First-principles data

r2SCAN+SOC run on Pd3S [Cmcm], (100) surface, 3.7 Å film finished: vacuum work function = 4.3 eV
hybrid DFT (HSE06) run on tetragonal CrIr2Zn [P4/mmm, no. 123], (110) slab, d_slab = 7.7 Å finished: vacuum work function = 5.0 eV
DFT (r2SCAN) run on tetragonal TiPt2Cu [I4/mmm, no. 139], (100) slab, d_slab = 5.8 Å finished: vacuum work function = 4.8 eV
MS-B86bl run on Heusler NdCu2In, (110) slab, d_slab = 4.7 Å finished: vacuum work function = 2.6 eV
r2SCAN+D3(BJ) run on Ta3CSe3, neutral selenium-on-carbon antisite in a sheet, 28-atom supercell finished: vacuum work function = 5.0 eV
DFT (PBEsol) run on rhombohedral NiF3 [R-3, no. 148], (11-20) slab, d_slab = 12.0 Å finished: vacuum work function = 8.3 eV
hybrid DFT (HSE06) run on Ir8Cu [I4/mmm], (110) surface, 11.4 Å film finished: vacuum work function = 5.7 eV
DFT (PBEsol) run on hexagonal Y6MoSb2 [P-62m, no. 189], (10-10) slab, d_slab = 7.0 Å finished: vacuum work function = 3.1 eV
hybrid DFT (HSE06) run on monoclinic FePtNi [C2, no. 5], (100) slab, d_slab = 8.5 Å finished: vacuum work function = 4.7 eV
DFT (PBEsol) run on tetragonal PtNi8 [I4/mmm, no. 139], (101) slab, d_slab = 12.8 Å finished: vacuum work function = 4.9 eV
HISS run on orthorhombic ScRh6Ga5 [Cmmm, no. 65], (010) slab, d_slab = 6.4 Å finished: vacuum work function = 4.7 eV
DFT (PBEsol) run on hexagonal YCuIn [P-62m, no. 189], (10-10) slab, d_slab = 6.4 Å finished: vacuum work function = 3.3 eV
SCAN+rVV10 run on IrInO4 [P2/c], (001) surface, 10.6 Å film finished: vacuum work function = 6.0 eV
DFT (LDA) run on hexagonal CoIn8 [P-62m, no. 189], (10-10) slab, d_slab = 20.2 Å finished: vacuum work function = 4.2 eV
r2SCAN+rVV10 run on tetragonal Y5NiSe4 [I4/m, no. 87], (001) slab, d_slab = 11.4 Å finished: vacuum work function = 3.2 eV
r2SCAN+SOC run on Pd3Se [Cmcm], (110) surface, 9.1 Å film finished: vacuum work function = 5.0 eV